First-principles data

HfPdZn4 in P4/mmm; DFT (PBEsol) (remark: without LO-TO splitting); highest optical phonon frequency at Γ 195 cm^-1
BaCu4P2 in R-3m; PET-MAD-S 1.6 (machine-learned potential) (remark: without LO-TO splitting); highest optical phonon frequency at Γ 272 cm^-1
Y2ScInN4 in Pmm2; MACE-MPA-0 (machine-learned potential) (remark: without LO-TO splitting); highest optical phonon frequency at Γ 559 cm^-1
C3Cr2NTi2 in No. 166; SevenNet-l3i5 (machine-learned potential) (remark: without LO-TO splitting); highest optical phonon frequency at Γ 677 cm^-1
TaB2 (tantalum diboride) in No. 141; PET-MAD-S 1.6 (machine-learned potential) (remark: without LO-TO splitting); highest optical phonon frequency at Γ 815 cm^-1
Ga2RhSc3 in No. 123; PET-OMAD-S (machine-learned potential) (remark: without LO-TO splitting); highest optical phonon frequency at Γ 274 cm^-1
Ag2Al3Cu7 in No. 44; DFT (PBEsol) (remark: without LO-TO splitting); highest optical phonon frequency at Γ 303 cm^-1
Hf2MgPt4Zn in No. 166; PET-OMat-S (machine-learned potential) (remark: without LO-TO splitting); highest optical phonon frequency at Γ 280 cm^-1
AuCaGa2Pd in No. 129; PET-OMat-S (machine-learned potential) (remark: without LO-TO splitting); highest optical phonon frequency at Γ 212 cm^-1
Cd5SSe4 in No. 119; Stillinger-Weber (force field) (remark: without LO-TO splitting); highest optical phonon frequency at Γ 366 cm^-1
Sn4SbAs2 in I-42m; PET-OMat-S (machine-learned potential) (remark: without LO-TO splitting); highest optical phonon frequency at Γ 183 cm^-1
Fe2MnNi2 in No. 166; DFT (PBEsol) (remark: without LO-TO splitting); highest optical phonon frequency at Γ 298 cm^-1
TaW2Mo4 in Cm; PET-OMAD-S (machine-learned potential) (remark: without LO-TO splitting); highest optical phonon frequency at Γ 260 cm^-1
Mo5Al3 in I4/mcm; PET-MAD-S 1.6 (machine-learned potential) (remark: without LO-TO splitting); highest optical phonon frequency at Γ 568 cm^-1
Mo4Sc3 in No. 139; MACE-MPA-0 (machine-learned potential) (remark: without LO-TO splitting); highest optical phonon frequency at Γ 225 cm^-1
Ge2PSc6Te3 in No. 12; DFT (PBEsol) (remark: without LO-TO splitting); highest optical phonon frequency at Γ 303 cm^-1
RhPdZnAl in P4mm; DFT (PBEsol) (remark: without LO-TO splitting); highest optical phonon frequency at Γ 332 cm^-1
Pb2HgF6 in Immm; DFT (PBEsol) (remark: without LO-TO splitting); highest optical phonon frequency at Γ 334 cm^-1
SSe2TeZn4 in No. 160; MACE-MPA-0 (machine-learned potential) (remark: without LO-TO splitting); highest optical phonon frequency at Γ 291 cm^-1
Cr4V5Zn in No. 123; DFT (PBEsol) (remark: without LO-TO splitting); highest optical phonon frequency at Γ 344 cm^-1
Al3In2Sb5 in No. 44; DFT (PBEsol) (remark: without LO-TO splitting); highest optical phonon frequency at Γ 312 cm^-1
AlSc5Zn4 in No. 123; DFT (PBEsol) (remark: without LO-TO splitting); highest optical phonon frequency at Γ 283 cm^-1
GaNb4Sb2 in No. 140; PET-OMat-S (machine-learned potential) (remark: without LO-TO splitting); highest optical phonon frequency at Γ 322 cm^-1
BaCuSn in No. 12; SevenNet-0 (machine-learned potential) (remark: doubtful: it relaxed to a cell whose proportions differ from the given one's by over 8%; without LO-TO splitting); highest optical phonon frequency at Γ 175 cm^-1
PdRhYZn in No. 216; SevenNet-l3i5 (machine-learned potential) (remark: without LO-TO splitting); highest optical phonon frequency at Γ 186 cm^-1
Cu5PtSc6 in No. 65; PET-OMat-S (machine-learned potential) (remark: without LO-TO splitting); highest optical phonon frequency at Γ 243 cm^-1
CsTeTl in No. 156; PET-MAD-S 1.6 (machine-learned potential) (remark: without LO-TO splitting); highest optical phonon frequency at Γ 97 cm^-1
Bi3InSb2Te9 in No. 8; SevenNet-0+D3(BJ) (machine-learned potential) (remark: without LO-TO splitting); highest optical phonon frequency at Γ 152 cm^-1
C2PSiZr4 in No. 187; DFT (PBEsol) (remark: without LO-TO splitting); highest optical phonon frequency at Γ 536 cm^-1
AuBa2 in No. 227; DFT (PBEsol) (remark: without LO-TO splitting); highest optical phonon frequency at Γ 95 cm^-1
CN3Nb2Zr2 in No. 160; SevenNet-0 (machine-learned potential) (remark: without LO-TO splitting); highest optical phonon frequency at Γ 525 cm^-1
Ag2GaInY4 in No. 166; PET-OMAD-S (machine-learned potential) (remark: without LO-TO splitting); highest optical phonon frequency at Γ 155 cm^-1